DFT results

## Rb7Al6Si6 (Fmmm)
DFT-PBEsol results
shear modulus: 4 GPa
Young's modulus: 10 GPa

## CN7Sr4Ti4 (P-42m)
DFT-r2SCAN results
shear modulus: 47 GPa
Young's modulus: 125 GPa

## AsFe2O8V (Amm2)
r2SCAN+U results
shear modulus: 57 GPa
Young's modulus: 142 GPa

## AgBiCuS4Sb (Pmn2_1)
r2SCAN+D4 results
shear modulus: 19 GPa
Young's modulus: 49 GPa

## Al4IrLa4Ni3 (Pm)
r2SCAN+rVV10 results
shear modulus: 33 GPa
Young's modulus: 89 GPa

## BaBiO6SrTa (Pc)
DFT-r2SCAN results
shear modulus: 50 GPa
Young's modulus: 130 GPa

## BaN6W4 (Pmm2)
r2SCAN+rVV10 results
shear modulus: 83 GPa
Young's modulus: 222 GPa

## Al2Ge2Ni3 (R-3m)
DFT-PBEsol results
shear modulus: 39 GPa
Young's modulus: 108 GPa

## Ni2Ir3Zn3 (P4/mmm)
DFT-r2SCAN results
shear modulus: 106 GPa
Young's modulus: 273 GPa

## Ti9O17 (P-1)
DFT-r2SCAN results
shear modulus: 100 GPa
Young's modulus: 258 GPa

## CoCu21Ge3 (Cmcm)
DFT-r2SCAN results
shear modulus: 48 GPa
Young's modulus: 129 GPa

## Ag4Al3Cd2 (R-3m)
DFT-PBEsol results
shear modulus: 21 GPa
Young's modulus: 58 GPa

## AlBr4I2Ir (P-1)
r2SCAN+rVV10 results
shear modulus: 6 GPa
Young's modulus: 14 GPa

## N8Si5Sr2 (Cc)
DFT-r2SCAN results
shear modulus: 101 GPa
Young's modulus: 253 GPa

## AlFeSi (Fdd2)
DFT-r2SCAN results
shear modulus: 81 GPa
Young's modulus: 211 GPa

## MgMo6S8 (P1)
DFT-r2SCAN results
shear modulus: 22 GPa
Young's modulus: 59 GPa

## MnO4Sn (Cmmm)
r2SCAN+U results
shear modulus: 110 GPa
Young's modulus: 283 GPa

## C2PbTaZr2 (P6_3/mmc)
DFT-r2SCAN results
shear modulus: 93 GPa
Young's modulus: 234 GPa

## K3La4InSe8 (R-3m)
r2SCAN+rVV10 results
shear modulus: 22 GPa
Young's modulus: 54 GPa

## Cr7Nb5O24 (Cmm2)
DFT-r2SCAN results
shear modulus: 107 GPa
Young's modulus: 278 GPa

## FeGa2 (P4/mmm)
DFT-r2SCAN results
shear modulus: 67 GPa
Young's modulus: 163 GPa

## NaS7W3 (P1)
r2SCAN+rVV10 results
shear modulus: 16 GPa
Young's modulus: 42 GPa

## C8Sc4Zr5 (P-1)
DFT-r2SCAN results
shear modulus: 121 GPa
Young's modulus: 289 GPa

## Rh2InGa (P4/mmm)
r2SCAN+rVV10 results
shear modulus: 79 GPa
Young's modulus: 208 GPa